Calculated properties

crystal	symmetry	system	theory	ionization potential [eV]
Ba3ScSb3(001) surface	Cmce	-	r2SCAN+rVV10	3.41
AlNbO3	P-6m2	(0001) surface	r2SCAN	4.69
Li2CuAlP2	P-4m2	(112) surface	r2SCAN	4.02
(CO2)(SO2F2)	P-42_1m	(001) slab	r2SCAN+rVV10	7.44
LiWIn26P26	F-43m	(110) surface	r2SCAN+rVV10	5.42
ordered K2Hg0.5Cd0.5Te(0001) surface	R-3m	-	r2SCAN+rVV10	3.65
Sb(N3)3	R-3	(0001) surface	r2SCAN+rVV10	7.06
K3Ni2TaO6	C2/m	(131) surface	r2SCAN+U	3.55
LaOI(0001) surface	R-3m	-	r2SCAN	6.67
HgBe3Te4(120) surface	Pmn2_1	-	r2SCAN+rVV10	5.37
BaSO4(001) surface	Pnma	-	r2SCAN	6.94
Tl2HfO3(101) surface	Pnma	-	r2SCAN	4.74